As diffusion along the Σ11 (113)[1-10] symmetric tilt grain boundary in fcc Ir / PBEsol (remark: the same calculation in r2SCAN missed its lab check; may depend on the cell's width) / activation energy for migration of the As–vacancy pair on Ir sites along [33-2] 2.58 eV